Calculations on orthorhombic PtIr₂ in Cmcm with DFT (LDA) (remark: doubtful: it includes the strain energy of another functional's geometry) yield a heat of formation of 0.1 eV per atom.
Calculations on Ir substituting for Hf in AlB2-type HfB2 in P6/mmm (1 in 8) with DFT-r2SCAN yield a substitutional energy of 5.2 eV.